Computed values

## In<sub>3</sub>NP<sub>2</sub> [#156], substitutional sulfur impurity at the nitrogen site, 1/4 substitution
r2SCAN+D3(BJ)-ATM results
substitution energy E<sub>sub</sub>: -2.51 eV

## GeSi<sub>3</sub> [#51], substitutional phosphorus impurity at the silicon site (site 3 of 3), 1/24 substitution
PET-OMat-S (machine-learned potential) results
substitution energy E<sub>sub</sub>: 0.11 eV

## Al<sub>5</sub>GaN<sub>6</sub> [#8], substitutional germanium impurity at the aluminum site (site 2 of 5), 1/10 substitution
PBE results
substitution energy E<sub>sub</sub>: 4.64 eV

## C<sub>5</sub>Si<sub>4</sub>Sn [#156], substitutional boron impurity at the carbon site (site 3 of 5), 1/20 substitution
PBE results
remark: doubtful: it includes the strain energy of another functional's geometry
substitution energy E<sub>sub</sub>: 1.67 eV